r²SCAN+rVV10 run on Sn-doped polar orthorhombic Hf0.5Zr0.5O2 (Pca2₁) with Sn on 6.25% of cation sites, (001) epitaxial film, +2% biaxial strain, alloy modeled by one Hf15Zr15Sn2O64 SQS finished: CN_eff(Sn) = 5.9, average bond distance of Sn to its bonded neighbors = 2.095 angstrom, CN_eff(Hf) = 6.5, average bond distance of Hf to its bonded neighbors = 2.138 angstrom, CN_eff(Zr) = 6.6, average bond distance of Zr to its bonded neighbors = 2.155 angstrom
r²SCAN+rVV10 run on P21/c ZrO2 with 12.5% of the cations replaced by Sn, stress-free, Zr28Sn4O64 SQS supercell, one configuration finished: CN_eff(Sn) = 6.5, average bond distance of Sn to its bonded neighbors = 2.114 angstrom, CN_eff(Zr) = 6.7, average bond distance of Zr to its bonded neighbors = 2.140 angstrom, CN_eff(O) = 3.4, average bond distance of O to its bonded neighbors = 2.139 angstrom
r²SCAN+rVV10 run on tin-doped monoclinic Hf0.5Zr0.5O2, S.G. P21/c, 6.25% cation-site doping, 1.56% of O sites vacant and uncompensated, stress-free, Hf15Zr15Sn2O63 SQS supercell, one configuration finished: CN_eff(Sn) = 5.5, average bond distance of Sn to its bonded neighbors = 2.174 angstrom, CN_eff(Hf) = 6.7, average bond distance of Hf to its bonded neighbors = 2.127 angstrom, CN_eff(Zr) = 6.6, average bond distance of Zr to its bonded neighbors = 2.136 angstrom
r²SCAN+rVV10 run on superlattice built from repeated rutile TiO2/SnO2 (110) bilayers, alternating blocks of 3 and 1 cation layers, unstressed cell, SG P1 (remark: not checked against measurements; the rutile cell can't hold a distortion that may lower it) finished: CN_eff(Sn) = 6, maximum tin offset with respect to its site in the ideal structure = 0.00 angstrom, maximum oxygen offset with respect to its site in the ideal structure = 0.09 angstrom
r²SCAN+rVV10 run on tin-alloyed rutile TiO2 containing 1 Sn in place of Ti per 8 formula units, space group C2/m, zero stress (remark: not checked against measurements) finished: CN_eff(Sn) = 6, maximum tin offset with respect to its site in the ideal structure = 0.00 angstrom, maximum oxygen offset with respect to its site in the ideal structure = 0.09 angstrom
r²SCAN+rVV10 run on perovskite BaSnO3, (001) film at -1% biaxial strain, space group P4/mmm (remark: not checked against measurements; functionals give different space groups) finished: CN_eff(Sn) = 6, maximum tin offset with respect to its site in the ideal structure = 0.00 angstrom, maximum oxygen offset with respect to its site in the ideal structure = 0.00 angstrom
r²SCAN+rVV10 run on P21/c HfO2 with 6.25% of the cations replaced by Sn, +2% biaxial strain relative to the polar phase's (111) plane, lowest-energy orientation for this phase, one Hf30Sn2O64 SQS cell finished: CN_eff(Sn) = 6.6, average bond distance of Sn to its bonded neighbors = 2.113 angstrom, CN_eff(Hf) = 6.7, average bond distance of Hf to its bonded neighbors = 2.124 angstrom, CN_eff(O) = 3.4, average bond distance of O to its bonded neighbors = 2.121 angstrom
r²SCAN+rVV10 run on P21/c HfO2 with 37.5% of the cations replaced by Sn, stress-free, Hf20Sn12O64 SQS supercell, one configuration (remark: the monoclinic phase is strongly distorted) finished: CN_eff(Sn) = 5.9, average bond distance of Sn to its bonded neighbors = 2.069 angstrom, CN_eff(Hf) = 5.9, average bond distance of Hf to its bonded neighbors = 2.094 angstrom, CN_eff(O) = 3.0, average bond distance of O to its bonded neighbors = 2.088 angstrom